Formula & Symmetry & Theory & Result & measured \\
\hline
ZrBi₂ & Pnnm, no. 58 & r2SCAN+rVV10 & density 10.50 g/cm³; energy above competing phases -29 meV/atom; cohesive energy 4.08 eV/atom; states at Fermi level 0.21 per eV per atom & - \\
Ba₂MnReO₆ & Fm-3m, no. 225 & DFT-r2SCAN & density 7.47 g/cm³; energy above competing phases -11 meV/atom; cohesive energy 5.70 eV/atom; states at Fermi level 0.31 per eV per atom & - \\
Ag4(SO4)Te & P213 & DFT-r2SCAN & density 6.51 g/cm³; energy above competing phases -13 meV/atom; cohesive energy 3.56 eV/atom & - \\
RbLiSe & P4/nmm, no. 129 & r2SCAN+rVV10 & density 3.65 g/cm³; energy above competing phases -52 meV/atom; cohesive energy 3.11 eV/atom & - \\
NaLa(CO₃)₂ & Pmc2₁, no. 26 & r2SCAN+rVV10 & density 3.97 g/cm³; energy above competing phases -51 meV/atom; cohesive energy 6.14 eV/atom & - \\
SrLaGa₃O₇ & Cmm2, no. 35 & DFT-r2SCAN & density 5.26 g/cm³; energy above competing phases -13 meV/atom; cohesive energy 5.53 eV/atom & SrLaGa3O7 (P-421m): density = 5.25 g/cm³ (single crystal, 298 K, approximate, pink Er-doped crystal, specific gravity) \\
Y₄GeTe₃ & R-3m, no. 166 & DFT-r2SCAN & density 5.89 g/cm³; energy above competing phases 43 meV/atom; cohesive energy 4.88 eV/atom; states at Fermi level 0.36 per eV per atom & - \\
Er2TeSe & R-3m & r2SCAN+rVV10 & density 8.93 g/cm³; energy above competing phases 33 meV/atom; states at Fermi level 0.34 per eV per atom & - \\